First-principles data

[r2SCAN molecular dynamics] initially bare α-quartz SiO2(0001), closed by siloxane bridges, then modified (added HF: 3.5 per nm²), recoil ejection of SiF(OH) from the surface, kick along the outward normal to the group SiF(OH) as a whole, which has 2 Si-O bonds to the surface and whose Si lies 2.08 Å below the highest atom, 1.44 nm² cell at 0 K, one trajectory after a recoil of 19.79 eV, the departing fragment being the kicked atoms with any ligands that hung on them, less any that have broken away: force pulling the departing fragment back (at 184.09 fs) = 1.67 eV/Å
[r2SCAN molecular dynamics] NH₂- and NH-bearing amorphous Si₃N₄ in reconstructed form, with HCl added at 0.9 per nm², recoil ejection of SiCl from the surface, simulated at 0 K in a 1.16 nm² cell, one trajectory: SiCl (3 Si-N bonds to the surface, Si 2.31 Å below the highest atom) kicked as a whole along the outward normal with 31.97 eV, the departing fragment being the kicked atoms plus any ligands held on them, less any that have broken away (remark: a learned potential made the glass): force pulling the departing fragment back (at 44.96 fs) = 2.22 eV/Å, force pulling the departing fragment back (at 52.57 fs) = 1.56 eV/Å
[r2SCAN molecular dynamics] N/Mo(110) at a coverage of 1.2 atoms/nm², recoil ejection of MoN from the surface, outward-normal kick to the whole MoN group incl. shared ligands, 10 Mo-Mo and 3 N-Mo bonds to the surface, Mo 1.10 Å below the highest atom, 0.84 nm² cell, 0 K, single trajectory at 9.319 eV recoil, departing fragment = kicked atoms plus ligands still attached, minus any that broke away: force pulling the departing fragment back (at 147.86 fs) = 4.37 eV/Å, force pulling the departing fragment back (at 201.01 fs) = 4.31 eV/Å, force pulling the departing fragment back (at 228.41 fs) = 0.17 eV/Å
[r2SCAN molecular dynamics] a-HfO₂ with 6.7 OH per nm², modified by swapping OH for Cl at 6.7 per nm², recoil ejection of HfCl from the surface, single trajectory, 15.26 eV kick to the whole HfCl group along the outward normal (2 Hf-O and 3 Hf-Cl surface bonds, Hf 2.37 Å below the topmost atom), 1.19 nm² cell at 0 K, fragment taken as the kicked atoms with the ligands they carried, less any lost on the way (remark: a learned potential made the glass): force pulling the departing fragment back (at 15.14 fs) = 5.31 eV/Å, force pulling the departing fragment back (at 31.43 fs) = 7.04 eV/Å, force pulling the departing fragment back (at 48.28 fs) = 6.57 eV/Å, force pulling the departing fragment back (at 68.64 fs) = 3.08 eV/Å, force pulling the departing fragment back (at 95.64 fs) = 2.19 eV/Å, force pulling the departing fragment back (at 126.54 fs) = -0.09 eV/Å